First-principles data

cobalt aluminide (Pm-3m), [111] tensile deformation with full transverse and shear relaxation | RPBE | true tensile stress at 30% strain: 25.5 GPa | true tensile stress at 32.5% strain: 24.9 GPa
amorphous SiO2 surface with Si-CH3 species at an areal density of 4.1 nm⁻², Hf atom (bonded to 4 Cl, and to 2 O of the surface) of intact adsorbed HfCl4, adsorbed at a surface density of 0.69 × 10¹⁴ per cm² | HSE06 ΔSCF on r2SCAN+rVV10 geometries (remark: its lab check passed, but had no case like this; one small patch, and a learned potential made the glass; its calibration, in a metal, may not carry over; at best metastable, as a reacted form is lower; less sure for a transition metal in a compound) | Hf 4f7/2 XPS binding energy referred to the vacuum level of the surface before adsorption and calibrated to a single measured peak: 22.22 eV
the aqueous oxidation of the Si-C bond of Si(OSiH3)3-CH3 (a cluster model of a low-k organosilicate) by H2SO5, 3 further explicit waters, etchant at 1 mol/L, its parts already together, multistep oxidation | ωB97M-V/C-PCM//B3LYP-D4 (remark: this method missed its lab check) | ΔGRC relative to isolated reactants (T = 25 °C): 32.2 kJ/mol | relative Gibbs free energy of TS1 (Si-O bond forming and 2 H transfers, 25 °C, separated reactants set to zero): 104.2 kJ/mol | free energy ΔG of the reaction intermediate referenced to infinitely separated reactants (adduct, 25 °C): 109.6 kJ/mol | Gibbs free energy change from the separated reactants to the product complex at 25 °C: -313.5 kJ/mol
Langmuir–Hinshelwood step NH3* + O* → NH2* + OH* on the (0001) surface of Ru precovered with 11.8 O per nm², surface cell area 1.02 nm² | harmonic transition-state theory on optB88-vdW//rev-vdW-DF2 (remark: the same calculation in rev-vdW-DF2 missed its lab check on clean surfaces' barriers) | log10 of the forward rate constant in s⁻¹ at 200 °C, per site at unit coverages: -6.4 | log10 of the forward rate constant in s⁻¹ at 300 °C, per site at unit coverages: -3.1 | log10 of the forward rate constant in s⁻¹ at 400 °C, per site at unit coverages: -0.7 | log10 of the reverse rate constant in s⁻¹ at 300 °C, per site at unit coverages: 5.2
pseudomorphic Fe/Rh(111) | r2SCAN+rVV10 (remark: this method missed its lab check on wetting; the slab's magnetism may be an artefact) | energy cost per film atom of growing monolayer 1 from strain-free bulk metal (negative when wetting is favoured): 0.04 eV | energy per atom to add ML 2, referenced to strain-free bulk metal: 0.01 eV | energy per atom to add ML 3, referenced to strain-free bulk metal: 0.13 eV | excess surface energy of the monolayer-covered substrate over the bare substrate, bulk-metal reference: 0.11 J m-2 | binding energy per atom of the first monolayer relative to free atoms (positive = bound): 4.84 eV | first-monolayer subsurface energy relative to the surface overlayer, per atom (negative if burial is favoured): -0.41 eV
zinc blende silicon carbide, indium at the carbon position (In_C), charge state +2, 3 unpaired electrons, free-carrier scattering neglected | HSE06 (partly with r2SCAN force constants) + T-matrix and Boltzmann transport (remark: the same calculation in r2SCAN missed its lab check on dopants that give free carriers; the defect's scattering is probably a little low; leaves out scattering by the defect's spin or reorientation; may not be converged in the phonon mesh; rough, as it's largely extrapolated to long waves; from a small supercell, whose images affect the defect strongly) | phonon thermal conductivity at 300 K and a defect density of 1 × 10²¹ cm⁻³: 51.7 W/m·K
clean Cu(111), reaction RuCp2 → C10H9Ru* + H* (by C-H scission; RuCp2 = bis(cyclopentadienyl)ruthenium) at a full inhibitor layer of acetylacetone (enol) (bound by Hacac → C5H7O2* + ½ H2; 2.7 per nm²), less one molecule per cell,, 1.48 nm² supercell | r2SCAN+rVV10 (remark: not checked against measurements; the inhibitors move aside, over an unknown barrier) | transition-state energy relative to the separated reactants: 0.33 eV | activation energy from the adsorbed state: 1.35 eV | shift of the transition-state energy by the inhibitor, inhibited less uninhibited surface, each at its best site: 0.11 eV | ΔE, separated reactants → adsorbed products: -0.65 eV
a-InGaZnO (In:Ga:Zn = 1:1:4), Zn atom (neighbours O at 1.90, 1.93, 1.96 and 2.07 Å; nearest metal Zn at 3.05 Å; 3.33 Å from the defect) at interstitial H (charge 0; as H on metal; nearest metals Zn at 1.8 Å, Zn at 1.8 Å, Ga at 3.1 Å, In at 3.1 Å and Zn at 3.2 Å) | LAK on r2SCAN geometries (remark: a learned potential made the glass; the structure isn't a minimum in HSE06; the isotropic part lacks core polarization; this form is never the stable one in HSE06) | contact hyperfine coupling to the Zn-67 nucleus: -6.0 MHz | principal value of A(⁶⁷Zn) with the smallest magnitude: -5.2 MHz | principal ⁶⁷Zn hyperfine coupling constant of intermediate magnitude: -6.1 MHz | ⁶⁷Zn hyperfine coupling Azz (largest-magnitude principal value): -6.6 MHz
dissociative electron attachment to gas-phase Li(OAc) giving Li⁻ + OAc | r2SCAN-D4//ωB97X-D3(BJ) (remark: not checked against measurements) | reaction threshold energy from thermochemistry at 0 K: 4.33 eV
clean TiN(100), reaction Ru(EtCp)2 → C14H17Ru* + H* (by C-H scission, on the surface's metal atoms; Ru(EtCp)2 = bis(ethylcyclopentadienyl)ruthenium) at a full inhibitor layer of hexanethiol (bound by HexSH → C6H13S* + ½ H2; 5.6 per nm²), in-plane cell area 1.78 nm², pressure of the gas 10 Pa | transition-state theory on optB88-vdW//r2SCAN+rVV10 (remark: not checked against measurements; from a constrained structure, not a true saddle; its electronic state is in doubt; the final products' energy is unknown; with estimated vibrations) | base-10 logarithm of the per-site net rate in s⁻¹ at 150 °C, assuming no competing reactions: -76.5 | base-10 logarithm of the per-site net rate in s⁻¹ at 250 °C, assuming no competing reactions: -62.1 | base-10 logarithm of the per-site net rate in s⁻¹ at 350 °C, assuming no competing reactions: -52.2
reaction MoHCp(CO)3(g) + 5 NH3(g) → Mo(s) + 5 HCN(g) + 3 CO(g) + 8 H2(g) | RPBE//rev-vdW-DF2 (remark: this method missed its lab check, putting depositions too far uphill) | E_elec(products) − E_elec(reactants): 11.97 eV | reaction free energy at 200 °C with each gas at 1 bar: 3.53 eV | reaction free energy at 300 °C with each gas at 1 bar: 2.18 eV | reaction free energy at 400 °C with each gas at 1 bar: 0.80 eV
a-Ga2O3, Ga atom (bonded to 4 O; 2.54 Å from the defect) at interstitial H (charge -1; as H on metal; nearest metals Ga at 1.6 Å, Ga at 2.5 Å, Ga at 2.6 Å, Ga at 2.8 Å and Ga at 3.7 Å) | LAK on r2SCAN geometries (remark: such values missed their lab check; a learned potential made the glass; usually not the lowest form at this charge; includes a lasting rearrangement of the glass) | gallium-71 quadrupolar coupling C_Q: 20.5 MHz
amorphous InGaZnO4 of low density (4.75 g/cm³), Ga atom (neighbours O at 1.84, 1.86 and 1.87 Å; H at 1.57 Å; nearest metal Zn at 3.14 Å; 1.57 Å from the defect) at an O vacancy holding one H (charge -1; as H on metal; the missing O was bonded to 2 In, 1 Ga and 1 Zn; nearest metals Zn at 2.1 Å, Ga at 2.2 Å, In at 2.6 Å, Ga at 3.2 Å and In at 3.2 Å) | LAK ΔSCF on r2SCAN geometries (remark: not checked against measurements; a learned potential made the glass; it may ionize in a larger cell; metals trap two of the electrons, and in HSE06 such forms are almost never as stable as charge +1; includes a lasting rearrangement of the glass; without the cell's charged background, about 0.2 eV higher per unit of positive charge) | Ga 2p core-level shift (CLS) from the mean Ga binding energy in the pristine film: -0.22 eV
reaction Al(CH3CH(CH2)CH3)2(dmap)* → Al(CH3CH(CH2)CH3)(dmap)* + CH3CH(CH2)CH3* on Al-terminated θ-CuAl2(001), dmap: 1-dimethylamino-2-propoxide | harmonic transition-state theory on RPBE//rev-vdW-DF2 | log10 of the reverse rate constant in s⁻¹ at 300 °C, per site at unit coverages: -1.7 | log10 of the probability of reaction per surface impingement from the gas at 300 °C: -16.6
molecule of O2 occupying an interstice in an amorphous oxide of In and Ga in the atomic ratio 1:1, EF = E_CBM, with respect to O2(g), site bordering a void, geometry at charge 0: spin-triplet O2, both O atoms without metal bonds | HISS (remark: a learned potential made the glass; not checked against measurements, and a related check on crystals missed; without dispersion; one site in one model) | formation energy in charge state 0: 0.70 eV | formation energy in charge state -1: -0.20 eV | formation energy in charge state -2: -0.87 eV
m-ZrO2(-111) hydroxylated with 4.5 bridging OH nm⁻², reaction Hf(MeCp)2Me(OMe) → Hf(MeCp)2(OMe)* + Me* (Hf(MeCp)2Me(OMe) = methoxo(methyl)bis(methylcyclopentadienyl)hafnium), in-plane cell area 1.33 nm², pressure of the gas 10 Pa | transition-state theory on HSE06-D3(BJ)//r2SCAN+rVV10 (remark: r2SCAN+rVV10 missed its lab check on sticking probabilities; includes a rearrangement of the surface; the product can fall back, so it assumes a further step that takes 1 s; with estimated vibrations) | base-10 logarithm of the per-site net rate in s⁻¹ at 150 °C, assuming no competing reactions: 0.0 | base-10 logarithm of the per-site net rate in s⁻¹ at 250 °C, assuming no competing reactions: -0.4 | base-10 logarithm of the per-site net rate in s⁻¹ at 350 °C, assuming no competing reactions: -3.0 | base-10 logarithm of the per-site net rate in s⁻¹ at 450 °C, assuming no competing reactions: -4.9
zinc blende cadmium sulphide, hydrogen at the sulfur position (H_S), best-case growth conditions for incorporation, μ_H = -0.71 eV and μ_S = -1.61 eV with the elemental standard states as zero | r2SCAN with HSE06 band edges + a hydrogenic model with r2SCAN's band mass (remark: not checked against measurements) | defect formation energy at the valence band maximum (q = 0): 2.45 eV
aqueous cleavage of the Si-O bond of Si(CH2NH2)(OH)2-OSiH3 (a cluster model of a low-k film or a silane's monolayer) by water (helped by H3PO4), with 3 extra explicit water molecules and 1 M etchant, via an associative route | ωB97M-V/SMD//B3LYP-D4 (remark: this method missed its lab check) | ΔEel(separated reactants → product complex): -101.0 kJ/mol
aqueous cleavage of the Si-O bond of SiH2(OH)-OSiH3 (a cluster model of hydrogen silsesquioxane) by water (helped by H3PO4), with 3 extra explicit water molecules and 1 M etchant, via an associative route | PBE0-D3(BJ)/SMD//B3LYP-D4 (remark: this method missed its lab check) | effective activation Gibbs energy at 25 °C (maximum rise above the lowest preceding minimum, reactants included): 64.7 kJ/mol | log10(k_Eyring/s⁻¹) per bond at 25 °C with 1 mol/L etchant: 1.5
P substituting for Rh at the Σ3 (112)[1-10] symmetric tilt grain boundary in RhAl with the CsCl structure, solute coverage of one atom per 0.87 nm² | RPBE (remark: not checked against measurements) | energy change on moving the solute from a substitutional site in bulk RhAl to the most stable segregation site: -1.17 eV
gas-phase dissociative electron attachment e⁻ + Co(EtCp)2 → Co(EtCp)⁻ + EtCp | r2SCAN-D4//ωB97X-D3(BJ) (remark: not checked against measurements) | reaction threshold energy from thermochemistry at 0 K: 3.06 eV
the gas-phase dissociative ionization e⁻ + SnCl2(C2H4) → SnCl2 + C2H4⁺ + 2 e⁻ | PBE0-D3(BJ)//ωB97X-D3(BJ) (remark: not checked against measurements) | reaction threshold energy from thermochemistry at 0 K: 10.59 eV
a-InGaZnO (In:Ga:Zn = 1:1:2), O atom (of a hydroxyl; neighbours Zn at 2.03 Å (which has 4 O), Zn at 2.07 Å (4 O), In at 2.27 Å (6 O); H at 0.988 Å; 0.99 Å from the defect) at interstitial H (charge +1; as a hydroxyl; nearest metals Zn at 2.2 Å, Zn at 2.5 Å, Zn at 2.5 Å, In at 2.7 Å and Zn at 3.1 Å) | r2SCAN (remark: such values missed their lab check; a learned potential made the glass) | ¹⁷O NMR quadrupolar coupling parameter C_Q: -4.93 MHz | η (EFG): 0.24
Mo(NH)Br2_ads + H_ads → Mo(NH)Br_ads + HBr_ads on Mo2N(001) (β phase, Mo/N-terminated) | RPBE//rev-vdW-DF2 (remark: close to its periodic image, so may depend on the cell's size; probably too high; no saddle, and the path may rise further) | forward barrier on the proposed reaction coordinate, measured from the reactants adsorbed apart from each other: 2.09 eV